Q: What does HSE06 give for a Si dangling bond (backed by three N) near the interface of SiO2 on Si3N4 (model 2) (in the amorphous Si3N4, 5.4 Å away from interface 1) (remark: one site in one model; a metastable level; the defect moves or rebonds away from this site; this method missed its lab check)?
A: The Fermi level above the amorphous Si3N4 VBM at which charge states 0 and -1 have equal formation energy is 1.30 eV.